First-principles data

| compound | symmetry | expt. | method | remark | formation energy [eV/atom] |
|---|---|---|---|---|---|
| Ni2Al3 | I4/mmm, no. 139 | Ni2Al3 (hexagonal, P-3m1): formation enthalpy -282.4 kJ/mol (298 K) | LDA | doubtful: it includes the strain energy of another functional's geometry | -0.55 |
| CaHgGe | P63mc | - | r²SCAN | - | -0.55 |
| Mn2Co2Al7 | C2/m | - | BEEF-vdW | doubtful | -0.34 |
| CsAuS2 | Cmcm, no. 63 | - | r²SCAN | - | -0.72 |